| crystal | system | method | remark | E − E_ref (ref.: bulk monoclinic P21/c with isolated H₂O at 0 K) [meV per cation] | E(parent bulk) − E(monoclinic P21/c bulk) [meV per cation] |
|---|---|---|---|---|---|
| substrate-free ZrO₂ film with a thickness of 6 cation layers, cut parallel to the (100) plane of the polar Pca21 crystal | polar c axis, coverage of 2 H₂O per 26 Å² on each face | r2SCAN+rVV10 | not checked against measurements | 11.0 | 34.8 |
| a free-standing (100) film of 6 cation layers cut from polar orthorhombic (Pca21) Hf0.5Zr0.5O2 | polar axis c, Hf and Zr in alternate planes, with 1 H2O taken up on each face per 26 Å² cell | PBEsol on r2SCAN+rVV10 geometries | not checked against measurements | 148.0 | 55.2 |
| free-standing (100) slab of antipolar orthorhombic (Pbca) HfO₂ with 6 cation layers | H₂O adsorbed on both surfaces at 2 per 26 Å² each, indexed to lattice parameters 10.0, 5.2 and 5.0 Å | PBEsol on r2SCAN+rVV10 geometries | not checked against measurements | 0.0 | 42.3 |